DFT results

## Ge3 Hf4 Si1 (Pm-3m)
RPA@r2SCAN results
formation energy: -0.55 eV per atom

## La2Zr2O5Te2 (I4/mmm)
hybrid DFT (HSE06) results
formation energy: -3.05 eV per atom

## Ba2 Ca1 F18 Ti3 (Immm)
BEEF-vdW results
remark: doubtful: it includes the strain energy of another functional's geometry
formation energy: -3.74 eV per atom

## Ge2 La1 Pt1 (Cmcm)
r2SCAN+SOC results
remark: doubtful: it includes the strain energy of another functional's geometry
formation energy: -1.01 eV per atom

## Al1 Co1 Ni1 Ru1 (I-4m2)
DFT (r2SCAN) results
remark: doubtful: it includes the strain energy of another functional's geometry
formation energy: -0.21 eV per atom

## Ge5 Sn1 (P21/m)
vdW-DF-cx results
remark: doubtful: it includes the strain energy of another functional's geometry
formation energy: 0.03 eV per atom

## Al5 Ni1 Pd4 (P4/mmm)
DFT (r2SCAN) results
formation energy: -0.85 eV per atom

## Ga3PAs2 (C2221)
SCAN+rVV10 results
remark: doubtful: it includes the strain energy of another functional's geometry
formation energy: -0.39 eV per atom

## Ca3 La4 (I4/mmm)
BLYP results
formation energy: 0.00 eV per atom

## InAlGaP2As (C2)
optB88-vdW results
remark: doubtful: it includes the strain energy of another functional's geometry
formation energy: -0.41 eV per atom

## BaSrCu6O8 (Immm)
DFT (PBEsol) results
remark: doubtful
formation energy: -1.14 eV per atom

## Pd1 S8 Ti4 (I-4m2)
DFT (LDA) results
remark: doubtful: it includes the strain energy of another functional's geometry
formation energy: -1.32 eV per atom